Simulation summary

[SCAN] cubic Pt3Fe [Pm-3m], lattice parameters set to Ni3Fe values: magnetic moment = 0.98 Bohr magnetons per atom; vs experimental value: unstrained Pt3Fe (disordered fcc, Fm-3m): saturation moment per atom 1 μB (disordered by cold working, low temperature)
[LDA] cubic CrS2 [Fd-3m], R-3m starting geometry: magnetic moment = 0.67 Bohr magnetons per atom
[PBE] cubic Rb2AgCrF6 [Fm-3m], -2% strain applied along the [110] axis: magnetic moment = 0.30 Bohr magnetons per atom
[LDA] hexagonal RbFeCl3 [P63/mmc], (0001) biaxial strain, ε = +1%: magnetic moment = 0.80 Bohr magnetons per atom
[r2SCAN] B2 FeAl, +2% strain applied along the [001] axis: magnetic moment = 0.41 Bohr magnetons per atom
[PBEsol] tetragonal Cr5PtNi4 [P4/mmm]: magnetic moment = 0.18 Bohr magnetons per atom
[PBE] FeIrNi2 [Pmm2], +1.5% uniaxial strain along [010]: magnetic moment = 1.05 Bohr magnetons per atom
[PBE+U] orthorhombic Mg3CoF8 [Cmmm]: magnetic moment = 0.25 Bohr magnetons per atom
[LDA] tetragonal CaMnPb2 [I-4m2], (001) biaxial strain, ε = +2%: magnetic moment = 0.00 Bohr magnetons per atom
[PBEsol] rhombohedral Mo3Ru3Co [R3m], (0001) biaxial strain, ε = +3%: magnetic moment = 0.14 Bohr magnetons per atom
[PBEsol] CrNbN2 [R-3m]: magnetic moment = 0.46 Bohr magnetons per atom
[PBE+U] hexagonal EuCo3Al2 [P6/mmm]: magnetic moment = 0.85 Bohr magnetons per atom
[revPBE] orthorhombic MgCrPBr [Pmm2], strained +3% in shear between [010] and [001]: magnetic moment = 1.00 Bohr magnetons per atom
[PBE] rhombohedral Fe5Ni3Pt2 [R-3m]: magnetic moment = 1.76 Bohr magnetons per atom
[r2SCAN] monoclinic Bi6Fe2Ti3O18 [Cm]: magnetic moment = 0.00 Bohr magnetons per atom
[r2SCAN] monoclinic MnPdOSe [Pm], lattice parameters set to CrPdOSe values: magnetic moment = 0.00 Bohr magnetons per atom
[PBE] tetragonal CrMn3Zn4 [P4/mmm] (remark: not the ground state): magnetic moment = 1.43 Bohr magnetons per atom
[LAK] β-Fe2PO5 [I41/amd], 10 GPa: magnetic moment = 0.00 Bohr magnetons per atom
[SCAN] tetragonal Ba2FeNbO6 [P4/mmm], P4/mmm starting geometry (remark: not the ground state): magnetic moment = 0.47 Bohr magnetons per atom
[r2SCAN] bcc Fe [Im-3m]: magnetic moment = 2.67 Bohr magnetons per atom; vs experimental value: saturation moment per atom 2.2 μB (bulk)
[LAK] RuAg2 [Fm-3m]: magnetic moment = 0.70 Bohr magnetons per atom
[TPSS] MnFeNi6 [P4/mmm]: magnetic moment = 1.24 Bohr magnetons per atom
[PBE] trigonal MnFe2 [P-3m1], (10-10) biaxial strain, ε = +1.5%: magnetic moment = 1.73 Bohr magnetons per atom
[PBE] cubic K2ReBr6 [Fm-3m], +1% biaxial strain in the (111) plane (remark: not the ground state): magnetic moment = 0.33 Bohr magnetons per atom
[HSE06+D3(BJ)] tetragonal NdBi2O4Br [P4/mmm]: magnetic moment = 0.37 Bohr magnetons per atom
[PBE+D3(BJ)] hexagonal VNbSe4 [P-6m2], +1.6% (0001) biaxial strain, out-of-plane dimension fixed: magnetic moment = 0.18 Bohr magnetons per atom
[LDA] orthorhombic Mn5FeGe2 [Amm2], strained +3% in shear between [100] and [010]: magnetic moment = 1.17 Bohr magnetons per atom
[LDA] orthorhombic FeCoF2Cl2 [Cmmm]: magnetic moment = 0.24 Bohr magnetons per atom
[PBE] FeCoSi [P-3m1], +2.4% biaxial strain in the (0001) plane, other dimensions held: magnetic moment = 0.99 Bohr magnetons per atom
[HSEsol] CuGaCr2Se6 [R3], -0.5% uniaxial strain along [0001]: magnetic moment = 0.45 Bohr magnetons per atom
[LDA] trigonal V2SeTe3 [P-3m1], lattice parameters set to W2SeTe3 values: magnetic moment = 0.23 Bohr magnetons per atom
[PBE] rock-salt CrN [Fm-3m] (remark: not the ground state): magnetic moment = 1.38 Bohr magnetons per atom